Compound, Space group, System, Method, Remark, Result
RuB, I41md, -, r2SCAN meta-GGA, -, (ρλ)_ab 9.749 10⁻¹⁶ Ω m²; ρλ figure of merit for c-axis transport 10.15 10⁻¹⁶ Ω m²; total energy with respect to the P-6m2 structure 78.49 meV/atom
InGaAsP, I212121, -, MS1, -, calculated energy band gap 0.82 eV
Cd4SbAsBr2, "I-4, no. 82", on the lattice of Cd4SbAsI2, optB88-vdW, -, calculated lowest direct bandgap 0.469 eV
CrTa7, "Cmmm, no. 65", -, HSE06 hybrid DFT, -, bulk elastic modulus 204 GPa
Al2AgBaSi, "Imm2, no. 44", -, DFT-LDA, -, D(E) averaged from about 0.2 eV below to about 0.2 eV above E_F 0.264 states/eV per atom
NbNi3, Pm-3m, -, PET-OMat-S (machine-learned potential), -, lowest zone-centre optic mode frequency (negative when imaginary) 143.4 cm^-1
AuLu3O6, "P-1, no. 2", on the lattice of Lu3CuO6, HSE06 hybrid DFT, without LO-TO splitting, top zone-centre optical mode 727 cm^-1
Ru3W, "Pmmn, no. 59", -, MACE-MPA-0 (machine-learned potential), -, bulk elastic modulus 351 GPa